Calculations on RbAgCuBr4 (I-4m2) with PET-OMat-S (machine-learned potential) yield a formation enthalpy of -0.78 eV atom⁻¹. Calculations on WP (tungsten monophosphide) (P6_3mc) with PBEsol yield a formation enthalpy of 0.07 eV atom⁻¹. Calculations on Cd3Mg2Se4Te (Cm) with PBE yield a formation enthalpy of -0.81 eV atom⁻¹. With revTPSS, we obtain for WSSe (R3m) (remark: doubtful: it includes the strain energy of another functional's geometry) a formation enthalpy of -0.69 eV atom⁻¹. Calculations on SnGe2SiO8 (Cmm2) with PBE yield a formation enthalpy of -1.80 eV atom⁻¹. Calculations on YGaO3 (R-3c) with PBE yield a formation enthalpy of -2.65 eV atom⁻¹. Calculations on BAs (boron monoarsenide) (P6_3/mmc) with PBE yield a formation enthalpy of 0.98 eV atom⁻¹. With PBEsol, we obtain for Ca3GeAs (Pm-3m) a formation enthalpy of -0.50 eV atom⁻¹. Calculations on MgZnTe2 (P3m1) with PBEsol yield a formation enthalpy of -0.59 eV atom⁻¹. With r2SCAN, we obtain for BaSrZrSnO6 (F-43m) a formation enthalpy of -3.08 eV atom⁻¹. Calculations on PdNiSi2 (Pmm2) with PBEsol yield a formation enthalpy of -0.54 eV atom⁻¹. Calculations on CuScO2 (P-6m2) with PBEsol yield a formation enthalpy of -2.10 eV atom⁻¹. With PBE+D3(BJ), we obtain for TiHf3Se4Te4 (P3m1) a formation enthalpy of -1.04 eV atom⁻¹. With LDA, we obtain for B2NAs (P-6m2) a formation enthalpy of 0.63 eV atom⁻¹. Calculations on Mg2PbSn2S5 (I4/mmm) with PBE yield a formation enthalpy of -0.77 eV atom⁻¹. With AM05, we obtain for HfSnS4 (Imma) (remark: doubtful: it includes the strain energy of another functional's geometry) a formation enthalpy of -0.88 eV atom⁻¹. Calculations on AgPd2Sn (F-43m) with SCAN yield a formation enthalpy of -0.26 eV atom⁻¹. Calculations on Zr3Si5C8 (P-4) with LDA yield a formation enthalpy of -0.01 eV atom⁻¹. Calculations on Sn4Ge9C3 (P3m1) with PBEsol yield a formation enthalpy of 0.49 eV atom⁻¹. Calculations on Bi3Sb5 (R3m) with PET-OMAD-S (machine-learned potential) yield a formation enthalpy of 0.00 eV atom⁻¹. Calculations on BaAl2ZrO6 (P4/mmm) with PBEsol yield a formation enthalpy of -2.98 eV atom⁻¹. With r2SCAN, we obtain for Cd3MgZn2O6 (P31m) a formation enthalpy of -1.56 eV atom⁻¹. Calculations on a two-dimensional structure of Zr3SnS8 with r2SCAN yield a formation enthalpy of -1.43 eV atom⁻¹. With PET-OMAD-S (machine-learned potential), we obtain for HfZrTiN3 (P3m1) a formation enthalpy of -1.94 eV atom⁻¹. Calculations on Ga2AlP2As (I-4m2) with PBEsol yield a formation enthalpy of -0.42 eV atom⁻¹. Calculations on MgZnSe2 (R3m) with PBE yield a formation enthalpy of -0.97 eV atom⁻¹. With LDA, we obtain for HfTaN (Pm) (remark: doubtful: it includes the strain energy of another functional's geometry) a formation enthalpy of -1.52 eV atom⁻¹. Calculations on TaWRe2P4 (Amm2) with revTPSS (remark: doubtful: it includes the strain energy of another functional's geometry) yield a formation enthalpy of -0.40 eV atom⁻¹. Calculations on Ga2InPSb2 (P3m1) with PET-OMat-S (machine-learned potential) yield a formation enthalpy of -0.10 eV atom⁻¹. Calculations on Sr2AgTlO4 (P4/mmm) with PBE yield a formation enthalpy of -1.39 eV atom⁻¹. With PBE, we obtain for quadruple perovskite CaMn3V4O12 a formation enthalpy of -2.21 eV atom⁻¹. Calculations on Mn6GaAgN2 (Fm-3m) with PET-OMat-S (machine-learned potential) yield a formation enthalpy of -0.22 eV atom⁻¹.